Simulation summary

With ωB97M-V/SMD//B3LYP-D4, we obtain for the aqueous cleavage of the Si-O bond of Si(OSiH3)2(SiH3)-OSiH3 (a cluster model of silicon's native oxide) by water (helped by H3PO4) (1 M etchant, +3 explicit H2O, direct reaction, no adduct formed) (remark: this method missed its lab check; the change with temperature is unreliable) a Gibbs free energy barrier at 80 °C (largest rise from the reactants or any preceding minimum) of 109.5 kJ/mol, a log10 of the pseudo-first-order Eyring rate constant per bond in s⁻¹ at 80 °C and 1 mol/L etchant of -3.3, a Gibbs free energy barrier at 160 °C (largest rise from the reactants or any preceding minimum) of 127.8 kJ/mol and a log10 of the pseudo-first-order Eyring rate constant per bond in s⁻¹ at 160 °C and 1 mol/L etchant of -2.5. With ωB97M-V/SMD//B3LYP-D4, we obtain for the aqueous cleavage of the Hf-O bond of Hf(OH)3-OTi(OH)3 (a cluster model of doped or mixed HfO2) by F⁻ (with 3 extra explicit water molecules and 1 M etchant, route where the new group first attaches to the metal) (remark: this method missed its lab check; the change with temperature is unreliable; the metal has fewer neighbors than in many solids, so may react far more easily than its film; the metal may hold too few waters; ωB97M-V's barriers on metals are below measured ones; forms with a further bridge, which can be much lower, were left out) a Gibbs free energy barrier at 80 °C (largest rise from the reactants or any preceding minimum) of 64.2 kJ/mol and a log10 of the pseudo-first-order Eyring rate constant per bond in s⁻¹ at 80 °C and 1 mol/L etchant of 3.4. With ωB97M-V/SMD//B3LYP-D4, we obtain for the aqueous cleavage of the Si-N bond of Si(NH2)3-NH2 (a cluster model of silicon nitride) by HF (3 further explicit waters, etchant at 1 mol/L, associative path) (remark: this method missed its lab check; the change with temperature is unreliable; ωB97M-V's Si-N barriers are far below those from measured etch rates) a Gibbs free energy barrier at 80 °C (largest rise from the reactants or any preceding minimum) of 15.1 kJ/mol and a log10 of the pseudo-first-order Eyring rate constant per bond in s⁻¹ at 80 °C and 1 mol/L etchant of 10.6. With ωB97M-V/SMD//B3LYP-D4, we obtain for HF2⁻-induced Si–Si bond breaking in SiH(OSiH3)(SiH3)–SiH3 in water (cluster model for native silicon oxide) (associative attack at 1 molar etchant, with 3 more water molecules included explicitly) (remark: this method missed its lab check; the change with temperature is unreliable; rough, as its top isn't a saddle) a Gibbs free energy barrier at 80 °C (largest rise from the reactants or any preceding minimum) of 87.6 kJ/mol and a log10 of the pseudo-first-order Eyring rate constant per bond in s⁻¹ at 80 °C and 1 mol/L etchant of -0.1. Calculations on the HF-induced splitting of the Si–N bond in a water-solvated silicon nitride cluster (Si(OH)3-NHSi(OH)3) (associative attack at 1 molar etchant, with 3 more water molecules included explicitly) with ωB97M-V/SMD//B3LYP-D4 (remark: this method missed its lab check; the change with temperature is unreliable; ωB97M-V's Si-N barriers are far below those from measured etch rates) yield a Gibbs free energy barrier at 80 °C (largest rise from the reactants or any preceding minimum) of 53.4 kJ/mol and a log10 of the pseudo-first-order Eyring rate constant per bond in s⁻¹ at 80 °C and 1 mol/L etchant of 5.0. Calculations on the aqueous cleavage of the Si-C bond of SiF3-CH3 (a cluster model of a low-k organosilicate) by HF (4 further explicit waters, etchant at 1 mol/L, associative path) with ωB97M-V/SMD//B3LYP-D4 (remark: this method missed its lab check; the change with temperature is unreliable) yield a Gibbs free energy barrier at 80 °C (largest rise from the reactants or any preceding minimum) of 150.7 kJ/mol and a log10 of the pseudo-first-order Eyring rate constant per bond in s⁻¹ at 80 °C and 1 mol/L etchant of -9.4. Calculations on the aqueous cleavage of the Ga-O bond of [Ga(OH)3-OSi(OH)3]⁻ (a cluster model of a silicate of Ga) by acid hydrolysis with H3O⁺ (reactants plus 3 explicit H2O, etchant conc. 1 M, hydrolysis route) with ωB97M-V/SMD//B3LYP-D4 (remark: this method missed its lab check; the change with temperature is unreliable; the metal has fewer neighbors than in many solids, so may react far more easily than its film; the metal may hold too few waters; ωB97M-V's barriers on metals are below measured ones; forms with a further bridge, which can be much lower, were left out) yield a Gibbs free energy barrier at 80 °C (largest rise from the reactants or any preceding minimum) of 32.9 kJ/mol, a log10 of the pseudo-first-order Eyring rate constant per bond in s⁻¹ at 80 °C and 1 mol/L etchant of 8.0, a Gibbs free energy barrier at 160 °C (largest rise from the reactants or any preceding minimum) of 37.9 kJ/mol and a log10 of the pseudo-first-order Eyring rate constant per bond in s⁻¹ at 160 °C and 1 mol/L etchant of 8.4. Calculations on the aqueous cleavage of the Si-N bond of Si(OH)2-NH in the ring Si(OH)2NH(SiH2NH) (a cluster model of silicon nitride) by F⁻ (associative attack at 1 molar etchant, with 3 more water molecules included explicitly) with ωB97M-V/SMD//B3LYP-D4 (remark: this method missed its lab check; the change with temperature is unreliable; ωB97M-V's Si-N barriers are far below those from measured etch rates) yield a Gibbs free energy barrier at 80 °C (largest rise from the reactants or any preceding minimum) of 45.3 kJ/mol and a log10 of the pseudo-first-order Eyring rate constant per bond in s⁻¹ at 80 °C and 1 mol/L etchant of 6.2. Calculations on the reaction of HF with Al(OH)F(H2O)–OAl(OH)2(H2O) (model compound for Al2O3) that cleaves the Al–O linkage in aqueous solution (with 3 extra explicit water molecules and 1 M etchant, route where the new group first attaches to the metal) with ωB97M-V/SMD//B3LYP-D4 (remark: this method missed its lab check; the change with temperature is unreliable; the metal has fewer neighbors than in many solids, so may react far more easily than its film; the metal may hold too few waters; ωB97M-V's barriers on metals are below measured ones; forms with a further bridge, which can be much lower, were left out) yield a Gibbs free energy barrier at 80 °C (largest rise from the reactants or any preceding minimum) of 62.3 kJ/mol and a log10 of the pseudo-first-order Eyring rate constant per bond in s⁻¹ at 80 °C and 1 mol/L etchant of 3.7. With ωB97M-V/SMD//B3LYP-D4, we obtain for water-induced Si–Ge bond scission in aqueous SiH3-GeH3 (a molecular model of SiGe) (microsolvated by 3 additional waters, in pure water, direct adduct-free channel) (remark: this method missed its lab check; the change with temperature is unreliable; ωB97M-V's barriers for Ge and SiGe are far above those from measured etch rates) a Gibbs free energy barrier at 80 °C (largest rise from the reactants or any preceding minimum) of 115.9 kJ/mol, a log10(k_Eyring/s⁻¹) per bond at 80 °C in pure water of -4.3, a Gibbs free energy barrier at 160 °C (largest rise from the reactants or any preceding minimum) of 128.0 kJ/mol and a log10(k_Eyring/s⁻¹) per bond at 160 °C in pure water of -2.5. With ωB97M-V/SMD//B3LYP-D4, we obtain for the aqueous-phase peracetic acid oxidation of the Ge-Sn bond in a Ge(OH)3-SnH3 cluster representing GeSn (extra explicit H2O: 3, etchant: 1 mol/L, reaction type: multistep oxidation) (remark: this method missed its lab check; the change with temperature is unreliable; B3LYP-D4 and ωB97M-V disagree, so the saddle may be misplaced) a Gibbs free energy barrier at 80 °C (largest rise from the reactants or any preceding minimum) of 108.4 kJ/mol and a log10 of the pseudo-first-order Eyring rate constant per bond in s⁻¹ at 80 °C and 1 mol/L etchant of -3.2. Calculations on the aqueous oxidation of the Si-Si bond of SiH2(OH)-SiH2BH3⁻ (a cluster model of boron-doped silicon) by H2O2 (3 further explicit waters, etchant at 1 mol/L, multistep oxidation) with ωB97M-V/SMD//B3LYP-D4 (remark: this method missed its lab check; the change with temperature is unreliable) yield a Gibbs free energy barrier at 80 °C (largest rise from the reactants or any preceding minimum) of 135.3 kJ/mol and a log10 of the pseudo-first-order Eyring rate constant per bond in s⁻¹ at 80 °C and 1 mol/L etchant of -7.1.